Calculated properties

[a mean-field microkinetic model on optB88-vdW//rev-vdW-DF2 (worse than guessing on published processes)] Rh growth on Rh(100) by thermal ALD with successive exposures to (1,5-cyclooctadiene)(cyclopentadienyl)rhodium, O2 and H2, doses: 10 Pa for 2 s then 100 Pa for 10 s then 100 Pa for 10 s, with 5 s purges, cod: 1,5-cyclooctadiene (remark: this model missed its lab check; the model has no sink for the precursor's carbon, so any that stays limits growth; saturation is unsure, as dense layers rebuild the surface; no growth of Rh; that may be false, as this functional puts deposition too far uphill): net Rh growth per cycle at 100 °C = 0.00 atoms/nm²